Simulation summary

r2SCAN with spin–orbit coupling gives electron carriers in orthorhombic LaTaON$_{2}$ in Fmmm, #69 (remark: The undoped crystal's own electrons and holes change the coefficient by 10 μV/K or more up to 10¹⁸ per cm³ at 900 K, and the second set's often at heavier doping and lower temperature too. Those values hang on the gap, and on giving electrons and holes the same relaxation time. r2SCAN usually makes a gap too narrow. HSE06 gives these bands a gap of 1.60 eV) a Seebeck coefficient at 600 K and a carrier concentration of 1e+18 cm⁻³ of -625 μV/K, a Seebeck coefficient at 600 K and a carrier concentration of 1e+19 cm⁻³ of -428 μV/K, a Seebeck coefficient at 600 K and a carrier concentration of 1e+20 cm⁻³ of -235 μV/K and a Seebeck coefficient at 600 K and a carrier concentration of 1e+21 cm⁻³ of -77 μV/K.
r2SCAN with spin–orbit coupling gives electron carriers in orthorhombic SiO$_{2}$ in C222$_{1}$, #20 a Seebeck coefficient at 600 K and a carrier concentration of 1e+18 cm⁻³ of -507 μV/K, a Seebeck coefficient at 600 K and a carrier concentration of 1e+19 cm⁻³ of -311 μV/K and a Seebeck coefficient at 600 K and a carrier concentration of 1e+20 cm⁻³ of -133 μV/K.
HSE06 with spin–orbit coupling predicts that electrons in Na3In(PO4)2 in C2/m has a Seebeck coefficient at 600 K and a carrier concentration of 1e+18 cm⁻³ of -500 μV/K, a Seebeck coefficient at 600 K and a carrier concentration of 1e+19 cm⁻³ of -304 μV/K and a Seebeck coefficient at 600 K and a carrier concentration of 1e+20 cm⁻³ of -129 μV/K.
HSE06 predicts that p-type transport in trigonal HoH$_{3}$ has a Seebeck coefficient at 600 K and a carrier concentration of 1e+18 cm⁻³ of 79 μV/K, a Seebeck coefficient at 600 K and a carrier concentration of 1e+19 cm⁻³ of 213 μV/K and a Seebeck coefficient at 600 K and a carrier concentration of 1e+20 cm⁻³ of 89 μV/K.
HSE06 with spin–orbit coupling gives p-type transport in orthorhombic Ca$_{2}$TiO$_{4}$ in Pnma, #62 a Seebeck coefficient at 600 K and a carrier concentration of 1e+18 cm⁻³ of 749 μV/K, a Seebeck coefficient at 600 K and a carrier concentration of 1e+19 cm⁻³ of 551 μV/K, a Seebeck coefficient at 600 K and a carrier concentration of 1e+20 cm⁻³ of 352 μV/K and a Seebeck coefficient at 600 K and a carrier concentration of 1e+21 cm⁻³ of 157 μV/K.
HSE06 with spin–orbit coupling gives electrons in YAgMo2O8 in C2/m a Seebeck coefficient at 600 K and a carrier concentration of 1e+18 cm⁻³ of -741 μV/K, a Seebeck coefficient at 600 K and a carrier concentration of 1e+19 cm⁻³ of -542 μV/K, a Seebeck coefficient at 600 K and a carrier concentration of 1e+20 cm⁻³ of -345 μV/K and a Seebeck coefficient at 600 K and a carrier concentration of 1e+21 cm⁻³ of -157 μV/K.
r2SCAN with spin–orbit coupling predicts that electron carriers in monoclinic ScOF in P2$_{1}$/c, #14 (remark: The electrons are so heavy that they may hop rather than move in bands, which the calculation assumes) has a Seebeck coefficient at 600 K and a carrier concentration of 1e+18 cm⁻³ of -847 μV/K, a Seebeck coefficient at 600 K and a carrier concentration of 1e+19 cm⁻³ of -649 μV/K, a Seebeck coefficient at 600 K and a carrier concentration of 1e+20 cm⁻³ of -451 μV/K and a Seebeck coefficient at 600 K and a carrier concentration of 1e+21 cm⁻³ of -253 μV/K.
HSE06 with spin–orbit coupling predicts that electron carriers in rhombohedral CuPO$_{3}$ in R$\bar{3}$, #148 has a Seebeck coefficient at 600 K and a carrier concentration of 1e+18 cm⁻³ of -565 μV/K, a Seebeck coefficient at 600 K and a carrier concentration of 1e+19 cm⁻³ of -367 μV/K, a Seebeck coefficient at 600 K and a carrier concentration of 1e+20 cm⁻³ of -180 μV/K and a Seebeck coefficient at 600 K and a carrier concentration of 1e+21 cm⁻³ of -42 μV/K.
r2SCAN with spin–orbit coupling predicts that p-type transport in triclinic Bi$_{3}$InTa$_{4}$O$_{16}$ in P1, #1 has a Seebeck coefficient at 600 K and a carrier concentration of 1e+18 cm⁻³ of 715 μV/K, a Seebeck coefficient at 600 K and a carrier concentration of 1e+19 cm⁻³ of 516 μV/K, a Seebeck coefficient at 600 K and a carrier concentration of 1e+20 cm⁻³ of 318 μV/K and a Seebeck coefficient at 600 K and a carrier concentration of 1e+21 cm⁻³ of 116 μV/K.
r2SCAN with spin–orbit coupling gives electron carriers in rhombohedral TlSmS$_{2}$ in R$\bar{3}$m, #166 a Seebeck coefficient at 600 K and a carrier concentration of 1e+18 cm⁻³ of -747 μV/K, a Seebeck coefficient at 600 K and a carrier concentration of 1e+19 cm⁻³ of -549 μV/K, a Seebeck coefficient at 600 K and a carrier concentration of 1e+20 cm⁻³ of -352 μV/K and a Seebeck coefficient at 600 K and a carrier concentration of 1e+21 cm⁻³ of -168 μV/K.
HSE06 with spin–orbit coupling predicts that holes in Zr2TiPd4As4 in Pm has a Seebeck coefficient at 600 K and a carrier concentration of 1e+18 cm⁻³ of -3 μV/K, a Seebeck coefficient at 600 K and a carrier concentration of 1e+19 cm⁻³ of -3 μV/K, a Seebeck coefficient at 600 K and a carrier concentration of 1e+20 cm⁻³ of -1 μV/K and a Seebeck coefficient at 600 K and a carrier concentration of 1e+21 cm⁻³ of 26 μV/K.
r2SCAN with spin–orbit coupling predicts that p-type transport in O3-NaScO$_{2}$ has a Seebeck coefficient at 600 K and a carrier concentration of 1e+18 cm⁻³ of 808 μV/K, a Seebeck coefficient at 600 K and a carrier concentration of 1e+19 cm⁻³ of 610 μV/K, a Seebeck coefficient at 600 K and a carrier concentration of 1e+20 cm⁻³ of 413 μV/K and a Seebeck coefficient at 600 K and a carrier concentration of 1e+21 cm⁻³ of 224 μV/K.